[PBEsol] ordered In0.5Ga0.5N (P3m1): conduction-band effective mass = 0.05 mₑ